We ran HSE06 on r2SCAN geometries on an O atom (bonded to 3 In and 1 Zn at 1.91 to 2.30 Å) in amorphous In-Ga-Zn oxide (In:Ga:Zn = 1:1:2) (defect-free, quenched sample 7) (remark: such values missed their lab check; a learned potential made the glass) and found that its C_Q (e²qQ/h) of ¹⁷O is -2.53 MHz.
When F on O's site next to interstitial H in HfZrO4 (space group Pc) (on the O site with 1 Hf + 2 Zr neighbours at a mean 2.11 Å, net spin 1 μB at charge +1 and 0 μB at charge 0, in a metastable form at charge 0) is calculated with r2SCAN (remark: one charge is never the lowest (negative U); such energies were too low in their lab check), the vertical excitation energy from the defect level to the CBM, initial charge state 0 is 1.32 eV.